formula & space group & theory & result \\
\hline
Pd5Cu2In & I4/mmm & r2SCAN & PDOS(EF) of palladium 4d orbitals per eV per atom of Pd 0.57; PDOS(EF) of copper 3d orbitals per eV per atom of Cu 0.18; PDOS(EF) of indium 5s orbitals per eV per atom of In 0.10; PDOS(EF) of indium 5p orbitals per eV per atom of In 0.28 \\
GaAlBi & P-1 & r2SCAN & electronic density of states N(EF) with SO coupling 0.43 per eV per atom \\
Y2HfCo2 & Immm & r2SCAN & average volume of yttrium atoms by Bader partitioning 17.0 Å3; average volume of hafnium atoms by Bader partitioning 22.6 Å3; average volume of cobalt atoms by Bader partitioning 22.8 Å3 \\
Na3Y2AcS6 & C2/m & r2SCAN & cell volume per atom 24.3 A^3/atom \\
Rb2MnV2O7 & P4_2/mnm & r²SCAN+U & net spin moment 0.00 μB/atom \\
TlGd(SeO4)2 & P-3m1 & r²SCAN + SOC & total spin magnetisation (μ₀M_spin) 0.36 T \\
CaY2S4 & Pnma & r2SCAN & mean atoms-in-molecules (AIM) charge on Ca 1.57 e; mean atoms-in-molecules (AIM) charge on Y 2.04 e; mean atoms-in-molecules (AIM) charge on S -1.41 e \\
Tl2CuMn2Se6 & C2/m & r2SCAN & theoretical electronic band gap Eg with SOC included 0.00 eV \\